First-principles data

Within transition-state theory on HSE06-D3(BJ)//r²SCAN+rVV10, the reaction O-H* + AlMe2(OiPr) → O-AlMe(OiPr)* + CH4 (AlMe2(OiPr) = isopropoxodimethylaluminium) at a full inhibitor layer of aniline (bound by aniline + OH* → C6H6N* + H2O; 4.5 per nm²), less one molecule per cell, on amorphous Al2O3 surface bearing 7.2 OH groups per nm² (at a gas pressure of 10 Pa, in a 1.11 nm² simulation cell) (remark: not checked against measurements; an unconfirmed saddle; one patch of a glass that a learned potential made; other bonds change too; the slab has a lower form; with estimated vibrations) is found to have a log10 of the net rate per site in s⁻¹ at 150 °C, ignoring competing reactions of -1.8, a log10 of the net rate per site in s⁻¹ at 250 °C, ignoring competing reactions of -2.7 and a log10 of the net rate per site in s⁻¹ at 350 °C, ignoring competing reactions of -3.3. The reaction O-H* + Mo(NMe2)4 → O-Mo(NMe2)3* + HNMe2 (Mo(NMe2)4 = tetrakis(dimethylamido)molybdenum) at a full inhibitor layer of acetic acid (bound by AcOH + OH* → C2H3O2* + H2O; 3.4 per nm²) on amorphous SiO2 with 4.1 OH per nm² (1.45 nm² cell, gas at 10 Pa) was studied in transition-state theory on r²SCAN+rVV10 (remark: not checked against measurements; from a constrained structure, not a true saddle; one patch of a glass that a learned potential made; the slab has a lower form; with estimated vibrations), where its log10 of the net rate per site in s⁻¹ at 150 °C, ignoring competing reactions equals -8.8, its log10 of the net rate per site in s⁻¹ at 250 °C, ignoring competing reactions equals -8.1 and its log10 of the net rate per site in s⁻¹ at 350 °C, ignoring competing reactions equals -7.5. Within transition-state theory on rev-vdW-DF2//r²SCAN+rVV10, the reaction Mo(CO)6 → Mo(CO)5* + CO* at a full inhibitor layer of trimethylamine (bound by NMe3 → C3H8N* + ½ H2; 3.4 per nm²) on bare W(110) surface (at a gas pressure of 10 Pa, in a 1.48 nm² simulation cell) (remark: not checked against measurements; from a constrained structure, not a true saddle; other bonds change too; the inhibitors move aside, over an unknown barrier; the top may be a constrained point on the way into the layer; with estimated vibrations) is found to have a log10 of the net rate per site in s⁻¹ at 150 °C, ignoring competing reactions of -8.6, a log10 of the net rate per site in s⁻¹ at 250 °C, ignoring competing reactions of -7.4 and a log10 of the net rate per site in s⁻¹ at 350 °C, ignoring competing reactions of -6.5. The reaction C5H7O2* + H2 → Hacac + H* at a full inhibitor layer of acetylacetone (enol) (bound by Hacac + OH* → C5H7O2* + H2O; 2.8 per nm²) on model native oxide of Cu: Cu2O(100), bridging OH coverage 5.6 per nm² (at a gas pressure of 10 Pa, in a 1.43 nm² simulation cell) was studied in transition-state theory on r²SCAN+rVV10 (remark: this method missed its lab check on layers' densities and losses; a higher saddle may lie on the way), where its log10 of the net rate per site in s⁻¹ at 150 °C, ignoring competing reactions equals -9.2, its log10 of the net rate per site in s⁻¹ at 250 °C, ignoring competing reactions equals -6.9, its log10 of the net rate per site in s⁻¹ at 350 °C, ignoring competing reactions equals -5.3 and its log10 of the net rate per site in s⁻¹ at 450 °C, ignoring competing reactions equals -4.2. Within transition-state theory on HSE06-D3(BJ)//r²SCAN+rVV10, the reaction N-H* + Hf(NMe2)4 → N-Hf(NMe2)3* + HNMe2 (Hf(NMe2)4 = tetrakis(dimethylamido)hafnium) at a full inhibitor layer of dichlorodimethylsilane (bound by SiMe2Cl2 + H* → SiC2H6Cl* + HCl; 2.6 per nm²), less one molecule per cell, on a-Si3N4 slab terminated by NH2 (4.3 nm⁻²) and NH (4.3 nm⁻²) (at a gas pressure of 10 Pa, in a 1.16 nm² simulation cell) (remark: not checked against measurements; its edge-sharing tetrahedra may be unusually reactive; one patch of a glass that a learned potential made; the slab has a lower form; with estimated vibrations) is found to have a log10 of the net rate per site in s⁻¹ at 150 °C, ignoring competing reactions of -7.4, a log10 of the net rate per site in s⁻¹ at 250 °C, ignoring competing reactions of -7.2 and a log10 of the net rate per site in s⁻¹ at 350 °C, ignoring competing reactions of -7.0. Within transition-state theory on optB88-vdW//r²SCAN+rVV10, the reaction [C5H14NSi]* + HfCpCl3 → Cl* + [C5H14NSi]Hf(C5H5)Cl2* (HfCpCl3 = trichloro(cyclopentadienyl)hafnium) at a full inhibitor layer of (dimethylamino)trimethylsilane (bound by SiMe3(NMe2) → SiC5H14N* + ½ H2; 1.9 per nm²) on bare Ru(0001) surface (at a gas pressure of 10 Pa, in a 1.57 nm² simulation cell) (remark: not checked against measurements; an unconfirmed saddle; the product can fall back, so it assumes a further step that takes 1 s; with estimated vibrations) is found to have a log10 of the net rate per site in s⁻¹ at 150 °C, ignoring competing reactions of -14.0, a log10 of the net rate per site in s⁻¹ at 250 °C, ignoring competing reactions of -14.1 and a log10 of the net rate per site in s⁻¹ at 350 °C, ignoring competing reactions of -14.2. The reaction O-H* + Hf(MeCp)2Me(OMe) → O-Hf(MeCp)2(OMe)* + CH4 (Hf(MeCp)2Me(OMe) = methoxo(methyl)bis(methylcyclopentadienyl)hafnium) at a full inhibitor layer of butylphosphonic acid (bound by BuPO3H2 + OH* → PC4H10O3* + H2O; 3.3 per nm²), less one molecule per cell, on amorphous HfO2 surface bearing 6.7 OH groups per nm² (at a gas pressure of 10 Pa, in a 1.19 nm² simulation cell) was studied in transition-state theory on HSE06-D3(BJ)//r²SCAN+rVV10 (remark: not checked against measurements; a product has no bond to the surface, and might desorb; a surface atom is drawn up, over an unknown barrier; an unconfirmed saddle; one patch of a glass that a learned potential made; the separated products may be too high; with estimated vibrations), where its log10 of the net rate per site in s⁻¹ at 150 °C, ignoring competing reactions equals 0.0, its log10 of the net rate per site in s⁻¹ at 250 °C, ignoring competing reactions equals -0.1 and its log10 of the net rate per site in s⁻¹ at 350 °C, ignoring competing reactions equals -0.6. The reaction O-H* + Ru(tmm)(CO)3 → O-Ru(CO)3(tmm·H)* (Ru(tmm)(CO)3 = tricarbonyl(trimethylenemethane)ruthenium) at a full inhibitor layer of trimethoxy(propyl)silane (bound by Si(nPr)(OMe)3 + H* → SiC5H13O2* + CH4O; 1.8 per nm²), less one molecule per cell, on TiN(111), with a full layer of O in the places of the next N, and H on one O in three (1.62 nm² cell, gas at 10 Pa) was studied in transition-state theory on optB88-vdW//r²SCAN+rVV10 (remark: not checked against measurements; from a constrained structure, not a true saddle; the product can fall back, so it assumes a further step that takes 1 s; with estimated vibrations), where its log10 of the net rate per site in s⁻¹ at 150 °C, ignoring competing reactions equals -3.8, its log10 of the net rate per site in s⁻¹ at 250 °C, ignoring competing reactions equals -5.7 and its log10 of the net rate per site in s⁻¹ at 350 °C, ignoring competing reactions equals -7.0. Within transition-state theory on optB88-vdW//r²SCAN+rVV10, the reaction [C2F3O2]* + Hf(NMe2)4 → NMe2* + [C2F3O2]Hf(NMe2)3* (Hf(NMe2)4 = tetrakis(dimethylamido)hafnium) at a full inhibitor layer of CF3COOH (bound by CF3COOH → C2O2F3* + ½ H2; 6.1 per nm²) on bare Cu(111) surface (at a gas pressure of 10 Pa, in a 1.48 nm² simulation cell) (remark: not checked against measurements; a lower path may exist; from a constrained structure, not a true saddle; the adsorbed precursor is ionized, so this holds only at about one per cell; the final products' energy is unknown; with estimated vibrations) is found to have a log10 of the net rate per site in s⁻¹ at 150 °C, ignoring competing reactions of -52.2, a log10 of the net rate per site in s⁻¹ at 250 °C, ignoring competing reactions of -43.2 and a log10 of the net rate per site in s⁻¹ at 350 °C, ignoring competing reactions of -37.1. Within transition-state theory on ωB97M-V//r²SCAN+rVV10, the reaction OH* + aniline → NHPh* + H2O on OH/H2O-terminated GaN(0001), with OH on 3/4 and H2O on 1/4 of the topmost Ga atoms (at a gas pressure of 10 Pa, in a 1.05 nm² simulation cell) (remark: r2SCAN+rVV10 missed its lab check on sticking probabilities; other bonds change too; the polar slab has an unscreened field; the slab has a lower form) is found to have a log10 of the net rate per site in s⁻¹ at 150 °C, ignoring competing reactions of -9.5, a log10 of the net rate per site in s⁻¹ at 250 °C, ignoring competing reactions of -8.3, a log10 of the net rate per site in s⁻¹ at 350 °C, ignoring competing reactions of -7.5 and a log10 of the net rate per site in s⁻¹ at 450 °C, ignoring competing reactions of -6.9. The reaction O-[C3H9Si]* + MoCl5 → O-MoCl4* + [C3H9Si]Cl at a full inhibitor layer of (dimethylamino)trimethylsilane (bound by SiMe3(NMe2) + H* → SiC3H9* + C2H7N; 2.5 per nm²), less one molecule per cell, on amorphous Si2N2O with 1.7 NH2, 3.4 OH and 3.4 NH per nm² (1.18 nm² cell, gas at 10 Pa) was studied in transition-state theory on optB88-vdW//r²SCAN+rVV10 (remark: not checked against measurements; its edge-sharing tetrahedra may be unusually reactive; one patch of a glass that a learned potential made; the slab has a lower form; with estimated vibrations), where its log10 of the net rate per site in s⁻¹ at 250 °C, ignoring competing reactions equals -17.0, its log10 of the net rate per site in s⁻¹ at 400 °C, ignoring competing reactions equals -14.0 and its log10 of the net rate per site in s⁻¹ at 550 °C, ignoring competing reactions equals -12.0. Within transition-state theory on r²SCAN+rVV10, the reaction Hf(OiPr)4 → Hf(OiPr)3* + OiPr* (Hf(OiPr)4 = tetraisopropoxohafnium) on amorphous WO3 with 4.1 OH/nm² (model of the native oxide on W) (at a gas pressure of 10 Pa, in a 1.46 nm² simulation cell) (remark: this method missed its lab check on sticking probabilities; one patch of a glass that a learned potential made; the product can fall back, so it assumes a further step that takes 1 s; with estimated vibrations) is found to have a log10 of the net rate per site in s⁻¹ at 150 °C, ignoring competing reactions of -9.7, a log10 of the net rate per site in s⁻¹ at 250 °C, ignoring competing reactions of -7.9, a log10 of the net rate per site in s⁻¹ at 350 °C, ignoring competing reactions of -7.1 and a log10 of the net rate per site in s⁻¹ at 450 °C, ignoring competing reactions of -8.5. The reaction [C4H9O3P]H* + MoCl5 → [C4H9O3P]MoCl4* + HCl at a full inhibitor layer of butylphosphonic acid (bound by BuPO3H2 → PC4H10O3* + ½ H2; 5.9 per nm²) on bare Mo(110) surface (at a gas pressure of 10 Pa, in a 1.54 nm² simulation cell) was studied in transition-state theory on rev-vdW-DF2//r²SCAN+rVV10 (remark: not checked against measurements; each molecule is taken to wait as the bound ion; from a constrained structure, not a true saddle; the adsorbed precursor is ionized, so this holds only at about one per cell; the final products' energy is unknown; with estimated vibrations), where its log10 of the net rate per site in s⁻¹ at 250 °C, ignoring competing reactions equals -37.9, its log10 of the net rate per site in s⁻¹ at 400 °C, ignoring competing reactions equals -29.7 and its log10 of the net rate per site in s⁻¹ at 550 °C, ignoring competing reactions equals -24.4. The reaction N-H* + MoOCl4 → N-MoCl4(OH)* on NH2/NH3-terminated AlN(0001), with NH2 on 3/4 and NH3 on 1/4 of the topmost Al atoms (at a gas pressure of 10 Pa, in a 1.00 nm² simulation cell) was studied in transition-state theory on optB88-vdW//r²SCAN+rVV10 (remark: r2SCAN+rVV10 missed its lab check on sticking probabilities; an electron probably moves on adsorption; other bonds change too; the adsorbed molecule is an ion; the polar slab has an unscreened field; the product can fall back, so it assumes a further step that takes 1 s; with estimated vibrations), where its log10 of the net rate per site in s⁻¹ at 150 °C, ignoring competing reactions equals -5.5, its log10 of the net rate per site in s⁻¹ at 250 °C, ignoring competing reactions equals -7.1, its log10 of the net rate per site in s⁻¹ at 350 °C, ignoring competing reactions equals -8.3 and its log10 of the net rate per site in s⁻¹ at 450 °C, ignoring competing reactions equals -9.1.